Calculated properties

* (11-20) AgAu2InSb surface (P3m1), film thickness 6.4 Å: GGA-PBEsol (remark: doubtful) electronic density of states near the Fermi level (within about 0.2 eV) 0.369 states/eV per atom
* GaHf2Zn2 (P4/mbm): BLYP calculated E_gap 0.00 eV
* Cs2PtCl2Br2 (Pmm2), neutral Cl vacancy, 28-atom cell: HSEsol calculated largest energy gap near the Fermi level 2.142 eV, calculated energy of the lowest unoccupied state relative to the highest occupied state 2.142 eV, net magnetic moment of the simulation cell (spin only) 1 μB, largest atomic spin magnetic moment 0.543 μB
* (110) CrRh4Ti5 surface (P4/mmm), film thickness 4.2 Å: HSE (remark: doubtful) electronic density of states near the Fermi level (within about 0.2 eV) 0.750 states/eV per atom
* CuAl2-type NiTa2, Ga-on-Ni substitution (GaNi), site fraction 1/8: r²SCAN unit cell dimension a 6.213 Å, lattice parameter c 4.856 Å, mean distance between the dopant and its 10 nearest neighbours 2.638 Å, per-atom volume change ΔV/V0 1.068 %
* FeGaMn (I4mm): AM05 electronic density of states near the Fermi level (within about 0.4 eV) 0.907 states/eV per atom, spin polarisation near the Fermi level 9.01 %, largest atomic spin magnetic moment 0.717 μB
* HfSn2PtSe8 (Cm), sheet, 1 layer: r2SCAN+rVV10 valence band maximum below the vacuum level 5.97 eV
* (11-20) BaPPd surface (P-6m2), film thickness 6.2 Å: optB88-vdW vacuum work function 3.00 eV
* AuB2Pt (F222): LDA electronic density of states near the Fermi level (within about 0.4 eV) 0.289 states/eV per atom
* Cd4STe3 (Pmn21): GGA-PBEsol bulk modulus B 45 GPa
* MoSTe3W (Cm), Sb-on-Te substitution (SbTe) (site 1 of 3), site fraction 1/12: GAM (remark: doubtful) net magnetic moment of the simulation cell (spin only) 0.471 μB, largest atomic spin magnetic moment 0.078 μB
* OTi2Zn (P21/m), neutral N at an interstitial site (N_i), simulation box of 32 atoms: HSE electronic density of states near the Fermi level (within about 0.4 eV) 0.431 states/eV per atom
* CoCuMo2Nb2Ti2 (P-4m2): MACE-MPA-0 (machine-learned potential) average volume per atom 15.3 Å3/atom
* B2CoFe2 (P4/mbm): r²SCAN (remark: doubtful) second-order elastic constant C44 205.3 GPa, Hill-averaged Poisson ratio 0.231, aggregate compressional wave velocity VP 7.823 km/s, polycrystalline transverse sound velocity 4.626 km/s, Debye temperature from elastic constants 742.7 K
* La4O12Ti3 (R-3), Ba-on-La substitution (BaLa) (6-fold site), site fraction 1/12: r²SCAN energy of substitution 4.31 eV
* RbTlC2O6 (R-3), neutral H interstitial, 30-atom cell, from the pure elements: N12 (remark: doubtful: it includes the strain energy of another functional's geometry) formation energy E_f 0.05 eV
* HfZrGa2 (I-4m2), (100) surface, 9.6 Å film: optB88-vdW calculated E_gap 0.00 eV
* IrSbAs (P21/c), (110) surface, 8.5 Å film: HSEsol calculated E_gap 0.00 eV; vs experimental value: bulk IrSbAs (phase not stated): band gap = 0.4 eV (ceramic, thermal gap, approximate, from data up to 800 K, resistivity vs temperature)
* (10-10) Hf6PtTe2 surface (P-62m), film thickness 19.8 Å: r²SCAN calculated E_gap 0.00 eV
* In2SnTi5 (I4/mmm), neutral In-on-Ti antisite defect (InTi) (next to 4 Sn and 8 Ti), simulation box of 40 atoms: r²SCAN electronic density of states near the Fermi level (within about 0.4 eV) 0.905 states/eV per atom
* Hf3Pt2Sc (Pmc21): r2SCAN+SOC (remark: doubtful: it includes the strain energy of another functional's geometry) formation enthalpy -0.94 eV/atom
* Pt3S3Se7V2 (Cm), two-dimensional (2D) nanosheet, 2 ML: HSE06+D3(BJ) (remark: doubtful) valence band maximum below the vacuum level 5.85 eV
* (11-20) CoNi5Pt surface (R3m), film thickness 5.1 Å: GGA-PBEsol vacuum work function 4.73 eV
* tristrontium aluminate (Sr3Al2O6) (I4/mmm): r²SCAN hole conductivity effective mass (directional harmonic mean) 1.093 m₀